Simulation summary

crystal, symmetry, functional, result
C16H24CoN6O12, P-1, r²SCAN+rVV10, electron effective mass for density of states calculations 15 mₑ; electron effective density of states (Nc) at 300 K 1.4e+21 cm^-3; energy separation to the next conduction band of the same spin 0.00 eV; absolute energy difference between the majority- and minority-spin conduction band edges 0.00 eV; DOS effective mass m*_DOS (holes) 13 mₑ; valence-band effective DOS at 300 K 1.1e+21 cm^-3
Ag5TeO6, C2/m, r2SCAN meta-GGA, DOS at E_F with SOC 0.21 per eV per atom
intermetallic Ti2Ru3Al, P4/mmm, r2SCAN meta-GGA, ρλ along the worst axis 13.6 ×10⁻¹⁶ Ω m²
CaCoIrP2 (calcium cobalt iridium phosphide), I-4m2, r2SCAN meta-GGA, stiffness matrix element C11 264 GPa; stiffness matrix element C12 72.0 GPa; stiffness matrix element C13 65.3 GPa; stiffness matrix element C33 162 GPa; stiffness matrix element C44 88.3 GPa; stiffness matrix element C66 61.9 GPa